According to r2SCAN, Ag1 Cu1 Hf2 K2 O6 [Amm2, #38] has a volume of 16.1 Å³ per atom.

At the PBEsol level, Ge3 Nb2 Si3 Ti1 [C2, #5] shows a volume of 15.0 Å³ per atom.

At the PBEsol level, Hf2Fe2RhPdAl2 [P-4m2] shows a volume of 14.5 Å³ per atom.

According to rev-vdW-DF2, Se1 Te1 V3 [Cmcm, #63] has a volume of 18.1 Å³ per atom.